DFT results

DFT (r2SCAN) run on amorphous phase of In-Ga-Zn-O with 3:2:1 cation stoichiometry, O atom (bonded to 1 In, 2 Ga and 1 Zn; 3.57 Å from the defect) at an O vacancy holding one H (charge -1; as H on metal; the missing O was bonded to 2 In and 2 Ga; nearest metals Ga at 2.0 Å, In at 2.1 Å, In at 2.2 Å, Ga at 2.2 Å and In at 3.5 Å) (remark: such values missed their lab check; a learned potential made the glass; metals trap two of the electrons, and in HSE06 such forms are almost never as stable as charge +1) finished: ¹⁷O quadrupole coupling constant (C_Q) = 4.62 MHz, quadrupolar asymmetry = 0.38
r²SCAN with semicore states run on amorphous InGaZnO4 of low density (4.75 g/cm³), O atom (bonded to 1 In, 1 Ga and 1 Zn at 1.82 to 2.10 Å) (the lower in coupling of 2 such), defect-free, quenched sample 8 (remark: such values missed their lab check; a learned potential made the glass) finished: ¹⁷O quadrupole coupling constant (C_Q) = 5.43 MHz
HSE06 on r²SCAN geometries run on amorphous phase of In-Ga-Zn-O with 1:1:4 cation stoichiometry, O atom (neighbours Ga at 1.86 Å (which has 4 O), Zn at 1.93 Å (4 O), In at 2.28 Å (5 O), In at 2.63 Å (4 O); 2.73 Å from the defect) at an O vacancy (charge 0; the missing O was bonded to 2 In and 2 Zn; nearest metals In at 1.8 Å, In at 2.2 Å, Zn at 2.4 Å, Zn at 3.0 Å and Zn at 3.4 Å) (remark: such values missed their lab check; a learned potential made the glass; it may ionize in a larger cell) finished: ¹⁷O quadrupole coupling constant (C_Q) = 3.93 MHz, quadrupolar asymmetry = 0.77
DFT (r2SCAN) run on amorphous In-Ga-Zn oxide (In:Ga:Zn = 1:1:2), O atom (bonded to 1 In and 3 Zn; 3.00 Å from the defect) at interstitial H (charge -1; as H on metal; nearest metals In at 1.8 Å, In at 1.9 Å, Zn at 2.2 Å, Zn at 2.9 Å and Zn at 3.2 Å) (remark: such values missed their lab check; a learned potential made the glass; usually not the lowest form at this charge; includes a lasting rearrangement of the glass; the sign means little, as η is near 1) finished: ¹⁷O quadrupole coupling constant (C_Q) = 1.83 MHz, quadrupolar asymmetry = 0.91
LAK on r²SCAN geometries run on a-InZnO (In:Zn = 1:3), O atom (bonded to 4 Zn; 2.60 Å from the defect) at an O vacancy holding one H (charge -1; as H on metal; the missing O was bonded to 1 In and 3 Zn; nearest metals Zn at 1.9 Å, Zn at 2.0 Å, Zn at 2.1 Å, In at 2.1 Å and Zn at 3.0 Å) (remark: such values missed their lab check; a learned potential made the glass; it may ionize in a larger cell; metals trap two of the electrons, and in HSE06 such forms are almost never as stable as charge +1; the sign means little, as η is near 1) finished: ¹⁷O quadrupole coupling constant (C_Q) = 1.77 MHz
HSE06 on r²SCAN geometries run on a-InZnO (In:Zn = 5:1), O atom (bonded to 4 In; 3.73 Å from the defect) at interstitial H (charge -1; as a hydroxyl; nearest metals Zn at 2.1 Å, In at 2.5 Å, In at 2.5 Å, In at 2.6 Å and In at 3.2 Å) (remark: such values missed their lab check; a learned potential made the glass; it may ionize in a larger cell; metals trap two of the electrons, and in HSE06 such forms are almost never as stable as charge +1) finished: ¹⁷O quadrupole coupling constant (C_Q) = 1.32 MHz
r²SCAN with semicore states run on In2O3 in the amorphous state, O atom (bonded to 4 In at 2.11 to 2.23 Å), pristine, quenched model 4 (remark: such values missed their lab check; a learned potential made the glass) finished: ¹⁷O quadrupole coupling constant (C_Q) = 1.87 MHz
r²SCAN with semicore states run on Ga2O3 in the amorphous state, O atom (bonded to 3 Ga at 1.86 to 1.89 Å) (the highest in coupling of 3 such), pristine, quenched model 1 (remark: such values missed their lab check; a learned potential made the glass) finished: ¹⁷O quadrupole coupling constant (C_Q) = 6.87 MHz
DFT (r2SCAN) run on amorphous In-Ga-Zn oxide (In:Ga:Zn = 1:3:6), O atom (bonded to 4 Zn; to 3 Zn without the defect; 3.47 Å from the defect) at interstitial H (charge +1; as a hydroxyl; nearest metals Zn at 2.5 Å, Zn at 2.5 Å, In at 2.7 Å, Ga at 2.9 Å and Zn at 3.0 Å) (remark: such values missed their lab check; a learned potential made the glass; the structure isn't a minimum in HSE06) finished: ¹⁷O quadrupole coupling constant (C_Q) = 2.28 MHz, quadrupolar asymmetry = 0.42
DFT (r2SCAN) run on amorphous Ga-Zn oxide (Ga:Zn = 2:1), O atom (bonded to 3 Ga; 3.11 Å from the defect) at interstitial H (charge -1; as a hydroxyl; nearest metals Ga at 2.5 Å, Ga at 2.5 Å, Zn at 2.9 Å, Ga at 3.0 Å and Ga at 3.2 Å) (remark: such values missed their lab check; a learned potential made the glass; metals trap two of the electrons, and in HSE06 such forms are almost never as stable as charge +1; includes a lasting rearrangement of the glass; the sign means little, as η is near 1) finished: ¹⁷O quadrupole coupling constant (C_Q) = -5.90 MHz, quadrupolar asymmetry = 0.97